In₃GaAlAs₅ [R3m]
functional: r²SCAN
hole mass (harmonic mean over directions): 0.078 m_e

GaAl₂N₂Sb [I-4m2]
functional: PET-OMat-S (machine-learned potential)
volume: 16 Å³ per atom

MgCdZn₂S₄ [I-42m]
functional: CAM-B3LYP
elastic constant C44: 39.73 GPa
highest zone-centre vibration of the computed cell: 367.8 cm⁻¹
Poisson's ratio (Hill average): 0.315
longitudinal speed of sound in a polycrystal: 5.363 km/s
transverse speed of sound in a polycrystal: 2.788 km/s
elastic Debye temperature: 331.6 K

Co₃NiF₄Br₄ [Cm]
functional: r²SCAN
remark: doubtful: it includes the strain energy of another functional's geometry
energy of formation: -1.4 eV per atom

BiRhI₆ [C2]
functional: r2SCAN+D3(BJ)
mean electron mass: 1.13 electron masses

BeAg₂SnTe₄ [I-4]
functional: HSE06
remark: doubtful
mean electron mass: 0.25 electron masses

rock-salt MgSe, ε_[111] = -3%, uniaxial
functional: r²SCAN
lattice constant a: 5.443 Å
density: 4.258 g/cm³
mean distance to the nearest neighbour: 2.721 Å
shortest distance from Se to its first shell of neighbours: 2.721 Å
longest distance from Se to its first shell of neighbours: 2.721 Å
mean transverse strain: 0.673 %
observed: unstrained MgSe (rock salt, Fm-3m): a = 5.462 Å, density = 4.2 g/cm³

CrRh2 [P63/mmc], +1% biaxial strain in the (11-20) plane
functional: GGA-PBEsol
density of states within about 0.2 eV of the Fermi level: 0.808 states/eV per atom
energy relative to the unstrained cell: 4.594 meV/atom
mean in-plane stress, positive in tension: 5.691 GPa